Simulation summary

1. amorphous InGaZnO4, O atom (bonded to 1 In, 1 Ga and 2 Zn; to 1 In and 3 Zn without the defect; 3.68 Å from the defect) at an O vacancy holding two H (charge +2; as one H on metal and a hydroxyl; the missing O was bonded to 1 In and 2 Ga; nearest metals Ga at 1.9 Å, Ga at 2.1 Å, In at 2.3 Å, Zn at 2.9 Å and Zn at 3.1 Å): r²SCAN (remark: not checked against measurements; a learned potential made the glass; includes a lasting rearrangement of the glass; without the cell's charged background, about 0.2 eV higher per unit of positive charge; with the core hole its sign may differ) initial-state oxygen 1s core-electron binding energy minus its mean value in the film without defects -0.12 eV, defect-induced initial-state shift in the O 1s binding energy of the same atom 0.10 eV
2. amorphous In-Ga-Zn oxide (In:Ga:Zn = 2:3:1), O atom (bonded to 1 In and 2 Ga; 3.28 Å from the defect) at an O vacancy (charge +2; the missing O was bonded to 2 Ga and 1 Zn; nearest metals Zn at 1.6 Å, Ga at 2.4 Å, Ga at 2.7 Å, Zn at 3.5 Å and Ga at 3.5 Å): r²SCAN (remark: not checked against measurements; a learned potential made the glass; without the cell's charged background, about 0.2 eV higher per unit of positive charge; with the core hole its sign may differ) initial-state oxygen 1s core-electron binding energy minus its mean value in the film without defects -0.52 eV, defect-induced initial-state shift in the O 1s binding energy of the same atom -0.15 eV
3. amorphous In-Ga-Zn oxide (In:Ga:Zn = 1:1:4), O atom (bonded to 4 Zn; 2.83 Å from the defect) at an O vacancy holding two H (charge 0; as two H on metals; the missing O was bonded to 2 Ga and 1 Zn; nearest metals Zn at 1.9 Å, Ga at 1.9 Å, Ga at 2.1 Å, Ga at 3.0 Å and Ga at 3.1 Å): r²SCAN (remark: not checked against measurements; a learned potential made the glass; includes a lasting rearrangement of the glass; with the core hole its sign may differ) initial-state oxygen 1s core-electron binding energy minus its mean value in the film without defects 0.43 eV, defect-induced initial-state shift in the O 1s binding energy of the same atom 0.35 eV
4. amorphous In-Ga-Zn-O (In:Ga:Zn = 2:1:3), O atom (bonded to 2 In and 2 Zn; 2.90 Å from the defect) at interstitial H (charge +1; as a hydroxyl; nearest metals Zn at 2.3 Å, In at 2.3 Å, Zn at 2.4 Å, Ga at 2.7 Å and Zn at 3.0 Å): r²SCAN (remark: not checked against measurements; a learned potential made the glass; without the cell's charged background, about 0.2 eV higher per unit of positive charge; with the core hole its sign may differ) initial-state oxygen 1s core-electron binding energy minus its mean value in the film without defects 0.13 eV, defect-induced initial-state shift in the O 1s binding energy of the same atom 0.17 eV
5. amorphous oxide of Ga and Zn in the atomic ratio 5:1, O atom (bonded to 3 Ga; 2.92 Å from the defect) at an O vacancy holding one H (charge +1; as H on metal; the missing O was bonded to 3 Ga; nearest metals Ga at 1.8 Å, Ga at 2.2 Å, Ga at 2.4 Å, Ga at 3.3 Å and Ga at 3.5 Å): r²SCAN (remark: not checked against measurements; a learned potential made the glass; without the cell's charged background, about 0.2 eV higher per unit of positive charge; with the core hole its sign may differ) initial-state oxygen 1s core-electron binding energy minus its mean value in the film without defects 0.54 eV, defect-induced initial-state shift in the O 1s binding energy of the same atom -0.07 eV
6. amorphous In-Ga-Zn oxide (In:Ga:Zn = 2:1:1), O atom (bonded to 2 In and 1 Ga; 3.94 Å from the defect) at interstitial H (charge +1; as a hydroxyl; nearest metals Zn at 2.5 Å, In at 2.6 Å, In at 2.7 Å, In at 2.9 Å and In at 3.2 Å): r²SCAN (remark: not checked against measurements; a learned potential made the glass; without the cell's charged background, about 0.2 eV higher per unit of positive charge; with the core hole its sign may differ) initial-state oxygen 1s core-electron binding energy minus its mean value in the film without defects 0.01 eV, defect-induced initial-state shift in the O 1s binding energy of the same atom 0.14 eV
7. amorphous In-Ga-Zn-O (In:Ga:Zn = 1:2:1), O atom (bonded to 1 Ga and 3 Zn; 3.62 Å from the defect) at an O vacancy holding one H (charge +1; as H on metal; the missing O was bonded to 1 In, 1 Ga and 1 Zn; nearest metals Ga at 1.8 Å, In at 2.1 Å, Zn at 2.5 Å, Ga at 2.8 Å and Zn at 3.4 Å): r²SCAN (remark: not checked against measurements; a learned potential made the glass; without the cell's charged background, about 0.2 eV higher per unit of positive charge; with the core hole its sign may differ) initial-state oxygen 1s core-electron binding energy minus its mean value in the film without defects 0.52 eV, defect-induced initial-state shift in the O 1s binding energy of the same atom 0.19 eV
8. amorphous In-Ga-Zn-O (In:Ga:Zn = 1:3:6), O atom (bonded to 1 In, 1 Ga and 1 Zn; 2.76 Å from the defect) at an O vacancy holding one H (charge +1; as H on metal; the missing O was bonded to 1 In, 1 Ga and 2 Zn; nearest metals Ga at 1.9 Å, Zn at 2.0 Å, Zn at 2.4 Å, In at 2.8 Å and Zn at 3.6 Å): r²SCAN (remark: not checked against measurements; a learned potential made the glass; without the cell's charged background, about 0.2 eV higher per unit of positive charge; with the core hole its sign may differ) initial-state oxygen 1s core-electron binding energy minus its mean value in the film without defects 0.11 eV, defect-induced initial-state shift in the O 1s binding energy of the same atom 0.12 eV
9. amorphous oxide of In and Ga in the atomic ratio 1:1, O atom (bonded to 1 In and 2 Ga; 3.64 Å from the defect) at interstitial H (charge +1; as a hydroxyl; nearest metals In at 2.7 Å, In at 2.7 Å, In at 2.7 Å, Ga at 3.0 Å and In at 3.3 Å): r²SCAN (remark: not checked against measurements; a learned potential made the glass; without the cell's charged background, about 0.2 eV higher per unit of positive charge; with the core hole its sign may differ) initial-state oxygen 1s core-electron binding energy minus its mean value in the film without defects -0.15 eV, defect-induced initial-state shift in the O 1s binding energy of the same atom -0.01 eV
10. amorphous In-Ga-Zn-O (In:Ga:Zn = 5:1:6), O atom (bonded to 1 In and 2 Zn; to 1 In and 3 Zn without the defect; 2.78 Å from the defect) at interstitial H (charge -1; as H on metal; nearest metals Zn at 1.7 Å, Zn at 1.8 Å, In at 2.6 Å, In at 2.9 Å and Ga at 3.0 Å): r²SCAN (remark: not checked against measurements; a learned potential made the glass; usually not the lowest form at this charge; without the cell's charged background, about 0.2 eV higher per unit of positive charge; with the core hole its sign may differ) initial-state oxygen 1s core-electron binding energy minus its mean value in the film without defects -0.30 eV, defect-induced initial-state shift in the O 1s binding energy of the same atom -0.28 eV
11. amorphous In-Ga-Zn-O (In:Ga:Zn = 4:2:3), O atom (bonded to 3 In and 1 Zn; 2.95 Å from the defect) at an O vacancy (charge +2; the missing O was bonded to 3 In and 1 Ga; nearest metals In at 2.0 Å, In at 2.4 Å, In at 2.7 Å, Ga at 2.9 Å and In at 3.2 Å): r²SCAN (remark: not checked against measurements; a learned potential made the glass; without the cell's charged background, about 0.2 eV higher per unit of positive charge; with the core hole its sign may differ) initial-state oxygen 1s core-electron binding energy minus its mean value in the film without defects -0.37 eV, defect-induced initial-state shift in the O 1s binding energy of the same atom -0.19 eV
12. amorphous oxide of In and Ga in the atomic ratio 2:1, O atom (bonded to 3 In and 1 Ga; 2.50 Å from the defect) at an O vacancy holding two H (charge +2; as one H on metal and a hydroxyl; the missing O was bonded to 4 In; nearest metals In at 2.1 Å, In at 2.2 Å, In at 2.3 Å, In at 2.6 Å and In at 3.6 Å): r²SCAN (remark: not checked against measurements; a learned potential made the glass; without the cell's charged background, about 0.2 eV higher per unit of positive charge; with the core hole its sign may differ) initial-state oxygen 1s core-electron binding energy minus its mean value in the film without defects 0.53 eV, defect-induced initial-state shift in the O 1s binding energy of the same atom 0.54 eV
13. am-In2O3, O atom (bonded to 4 In; 2.89 Å from the defect) at an O vacancy holding one H (charge +1; as H on metal; the missing O was bonded to 3 In; nearest metals In at 2.2 Å, In at 2.2 Å, In at 2.3 Å, In at 3.8 Å and In at 3.8 Å): r²SCAN (remark: not checked against measurements; a learned potential made the glass; without the cell's charged background, about 0.2 eV higher per unit of positive charge; with the core hole its sign may differ) initial-state oxygen 1s core-electron binding energy minus its mean value in the film without defects 0.65 eV, defect-induced initial-state shift in the O 1s binding energy of the same atom -0.01 eV
14. amorphous In-Ga-Zn oxide (In:Ga:Zn = 3:1:2), O atom (bonded to 2 In and 1 Ga; 2.35 Å from the defect) at interstitial H (charge -1; as a hydroxyl; nearest metals In at 2.6 Å, In at 2.6 Å, Ga at 2.7 Å, Zn at 2.8 Å and In at 3.1 Å): r²SCAN (remark: not checked against measurements; a learned potential made the glass; it may ionize in a larger cell; metals trap two of the electrons, and in HSE06 such forms are almost never as stable as charge +1; without the cell's charged background, about 0.2 eV higher per unit of positive charge; with the core hole its sign may differ) initial-state oxygen 1s core-electron binding energy minus its mean value in the film without defects 0.26 eV, defect-induced initial-state shift in the O 1s binding energy of the same atom -0.07 eV
15. amorphous oxide of In and Ga in the atomic ratio 3:1, O atom (bonded to 3 In and 1 Ga; 2.91 Å from the defect) at an O vacancy holding one H (charge +1; as H on metal; the missing O was bonded to 1 In and 2 Ga; nearest metals Ga at 1.8 Å, Ga at 2.2 Å, In at 2.3 Å, In at 3.2 Å and Ga at 3.2 Å): r²SCAN (remark: not checked against measurements; a learned potential made the glass; without the cell's charged background, about 0.2 eV higher per unit of positive charge; with the core hole its sign may differ) initial-state oxygen 1s core-electron binding energy minus its mean value in the film without defects 0.48 eV, defect-induced initial-state shift in the O 1s binding energy of the same atom 0.07 eV
16. amorphous In-Ga-Zn-O (In:Ga:Zn = 5:1:3), O atom (bonded to 3 In and 1 Ga; to 2 In, 1 Ga and 1 Zn without the defect; 2.91 Å from the defect) at interstitial H (charge -1; as a hydroxyl; nearest metals Zn at 2.4 Å, In at 2.6 Å, Zn at 2.6 Å, In at 2.7 Å and Zn at 2.9 Å): r²SCAN (remark: not checked against measurements; a learned potential made the glass; it may ionize in a larger cell; metals trap two of the electrons, and in HSE06 such forms are almost never as stable as charge +1; includes a lasting rearrangement of the glass; without the cell's charged background, about 0.2 eV higher per unit of positive charge; with the core hole its sign may differ) initial-state oxygen 1s core-electron binding energy minus its mean value in the film without defects 0.10 eV, defect-induced initial-state shift in the O 1s binding energy of the same atom 0.01 eV
17. amorphous oxide of In and Zn in the atomic ratio 1:3, O atom (bonded to 1 In and 3 Zn; 3.71 Å from the defect) at interstitial H (charge +1; as a hydroxyl; nearest metals Zn at 2.3 Å, In at 2.7 Å, Zn at 2.7 Å, Zn at 2.8 Å and In at 2.8 Å): r²SCAN (remark: not checked against measurements; a learned potential made the glass; without the cell's charged background, about 0.2 eV higher per unit of positive charge; with the core hole its sign may differ) initial-state oxygen 1s core-electron binding energy minus its mean value in the film without defects -0.03 eV, defect-induced initial-state shift in the O 1s binding energy of the same atom 0.25 eV
18. amorphous oxide of Ga and Zn in the atomic ratio 2:1, O atom (neighbours Ga at 1.85 Å (which has 4 O), Ga at 1.87 Å (3 O), Zn at 2.17 Å (6 O); 2.92 Å from the defect) at an O vacancy (charge 0; the missing O was bonded to 2 Ga and 1 Zn; nearest metals Ga at 1.5 Å, Ga at 1.7 Å, Zn at 2.2 Å, Ga at 3.2 Å and Ga at 3.3 Å): r²SCAN (remark: not checked against measurements; a learned potential made the glass; with the core hole its sign may differ) initial-state oxygen 1s core-electron binding energy minus its mean value in the film without defects -0.31 eV, defect-induced initial-state shift in the O 1s binding energy of the same atom -0.32 eV
19. amorphous In-Zn oxide (In:Zn = 1:1), O atom (bonded to 3 In and 1 Zn; 2.96 Å from the defect) at an O vacancy holding one H (charge -1; as H on metal; the missing O was bonded to 2 In and 1 Zn; nearest metals In at 1.9 Å, Zn at 2.1 Å, In at 2.2 Å, In at 3.2 Å and Zn at 3.6 Å): r²SCAN (remark: not checked against measurements; a learned potential made the glass; the structure isn't a minimum in HSE06; it may ionize in a larger cell; metals trap two of the electrons, and in HSE06 such forms are almost never as stable as charge +1; without the cell's charged background, about 0.2 eV higher per unit of positive charge; with the core hole its sign may differ) initial-state oxygen 1s core-electron binding energy minus its mean value in the film without defects 0.15 eV, defect-induced initial-state shift in the O 1s binding energy of the same atom 0.20 eV
20. amorphous In-Ga-Zn-O (In:Ga:Zn = 1:1:2), O atom (bonded to 1 In, 1 Ga and 2 Zn; to 1 In, 2 Ga and 1 Zn without the defect; 3.96 Å from the defect) at interstitial H (charge -1; as a hydroxyl; nearest metals Zn at 2.4 Å, Zn at 2.5 Å, In at 2.7 Å, Zn at 2.8 Å and Zn at 3.3 Å): r²SCAN (remark: not checked against measurements; a learned potential made the glass; metals trap two of the electrons, and in HSE06 such forms are almost never as stable as charge +1; includes a lasting rearrangement of the glass; without the cell's charged background, about 0.2 eV higher per unit of positive charge; with the core hole its sign may differ) initial-state oxygen 1s core-electron binding energy minus its mean value in the film without defects 0.04 eV, defect-induced initial-state shift in the O 1s binding energy of the same atom 0.00 eV
21. amorphous oxide of Ga and Zn in the atomic ratio 1:1, O atom (bonded to 2 Ga and 1 Zn; 2.87 Å from the defect) at an O vacancy holding one H (charge -1; as H on metal; the missing O was bonded to 2 Ga and 2 Zn; nearest metals Zn at 1.9 Å, Ga at 2.1 Å, Ga at 2.1 Å, Zn at 2.2 Å and Zn at 3.2 Å): r²SCAN (remark: not checked against measurements; a learned potential made the glass; metals trap two of the electrons, and in HSE06 such forms are almost never as stable as charge +1; without the cell's charged background, about 0.2 eV higher per unit of positive charge; with the core hole its sign may differ) initial-state oxygen 1s core-electron binding energy minus its mean value in the film without defects 0.37 eV, defect-induced initial-state shift in the O 1s binding energy of the same atom -0.02 eV
22. amorphous In-Ga-Zn-O (In:Ga:Zn = 2:2:1), O atom (neighbours Zn at 1.95 Å (which has 4 O), In at 2.11 Å (5 O), In at 2.16 Å (6 O), In at 2.24 Å (6 O)), defect-free, melt-quenched sample 3: r²SCAN (remark: not checked against measurements; a learned potential made the glass) initial-state oxygen 1s core-electron binding energy minus its mean value in the film without defects 0.26 eV
23. amorphous In-Ga-Zn-O (In:Ga:Zn = 10:1:1), O atom (bonded to 4 In; 3.42 Å from the defect) at an O vacancy holding one H (charge -1; as H on metal; the missing O was bonded to 3 In; nearest metals In at 2.1 Å, In at 2.2 Å, In at 2.4 Å, Ga at 2.9 Å and In at 3.5 Å): r²SCAN (remark: not checked against measurements; a learned potential made the glass; it may ionize in a larger cell; metals trap two of the electrons, and in HSE06 such forms are almost never as stable as charge +1; includes a lasting rearrangement of the glass; without the cell's charged background, about 0.2 eV higher per unit of positive charge; with the core hole its sign may differ) initial-state oxygen 1s core-electron binding energy minus its mean value in the film without defects -0.20 eV, defect-induced initial-state shift in the O 1s binding energy of the same atom 0.09 eV
24. amorphous In-Ga-Zn-O (In:Ga:Zn = 3:1:1), O atom (bonded to 3 In; 2.95 Å from the defect) at interstitial H (charge -1; as H on metal; nearest metals In at 1.7 Å, In at 2.1 Å, In at 3.1 Å, In at 3.5 Å and Ga at 4.0 Å): r²SCAN (remark: not checked against measurements; a learned potential made the glass; usually not the lowest form at this charge; includes a lasting rearrangement of the glass; without the cell's charged background, about 0.2 eV higher per unit of positive charge; with the core hole its sign may differ) initial-state oxygen 1s core-electron binding energy minus its mean value in the film without defects -0.79 eV, defect-induced initial-state shift in the O 1s binding energy of the same atom -0.13 eV
25. amorphous In-Ga-Zn-O (In:Ga:Zn = 4:1:1), O atom (bonded to 2 In and 1 Zn; 3.07 Å from the defect) at an O vacancy holding one H (charge -1; as H on metal; the missing O was bonded to 4 In; nearest metals Ga at 1.7 Å, In at 1.7 Å, In at 1.8 Å, In at 3.2 Å and Zn at 3.6 Å): r²SCAN (remark: not checked against measurements; a learned potential made the glass; it may ionize in a larger cell; metals trap two of the electrons, and in HSE06 such forms are almost never as stable as charge +1; without the cell's charged background, about 0.2 eV higher per unit of positive charge; with the core hole its sign may differ) initial-state oxygen 1s core-electron binding energy minus its mean value in the film without defects -0.51 eV, defect-induced initial-state shift in the O 1s binding energy of the same atom -0.15 eV
26. amorphous Ga2O3, O atom (bonded to 3 Ga; 3.97 Å from the defect) at interstitial H (charge +1; as a hydroxyl; nearest metals Ga at 2.5 Å, Ga at 2.6 Å, Ga at 2.6 Å, Ga at 3.2 Å and Ga at 3.3 Å): r²SCAN (remark: not checked against measurements; a learned potential made the glass; without the cell's charged background, about 0.2 eV higher per unit of positive charge; with the core hole its sign may differ) initial-state oxygen 1s core-electron binding energy minus its mean value in the film without defects 0.31 eV, defect-induced initial-state shift in the O 1s binding energy of the same atom -0.05 eV